DFT results

[mTASK] TiPdPb in F-43m, neutral Ti-on-Pd antisite, 24-atom cell (remark: doubtful: the moment doesn't fit the electron count, so bands are partly filled on this k-mesh): net μ_spin per cell = 5.801 Bohr magnetons, largest local spin magnetic moment μ_spin = 1.676 Bohr magnetons
[r²SCAN] W3Nb4C3N4 in P3m1, No. 156, point defect As_N (site 4 of 4), 8.33% As-doped: unit-cell parameter a = 2.964 Å, c lattice constant = 20.28 Å, avg. dopant–NN distance (6 neighbors) = 2.406 Å, volume change per atom = 2.832 %
[r2SCAN+SOC] Cu, point defect Cd_Cu, sublattice concentration 1/27 (remark: doubtful: it includes the strain energy of another functional's geometry): substitution energy = 0.48 eV
[GGA-PBEsol] MgZn7O8 in I-4m2: median photon energy of the optical transitions = 6.766 eV
[HISS] tantalum tungsten nitride TaWN2 in P3m1, No. 156, point defect Se_N (next to 4 W), 25% Se-doped: density of states within about 0.4 eV of the Fermi energy = 0.272 states/eV per atom
[GGA-PBEsol] ordered In0.2Al0.8As0.2Sb0.8 in R3m, No. 160, point defect Al_As^0, supercell size: 70 atoms (remark: doubtful: the moment doesn't fit the electron count, so bands are partly filled on this k-mesh): net μ_spin per cell = 0.999 Bohr magnetons, largest local spin magnetic moment μ_spin = 0.143 Bohr magnetons
[CAM-B3LYP] barium lanthanum ruthenium oxide Ba2LaRuO6 in P-1, No. 2, point defect Ge_O (site 2 of 3), sublattice concentration 1/18 (remark: not the ground state; doubtful): calculated max. energy gap near E_F = 4.208 eV
[r²SCAN] SrGeSe3 in C2/m, No. 12, (0 0 1) surface plane, 18.8 Å slab: surface energy = 0.19 J m-2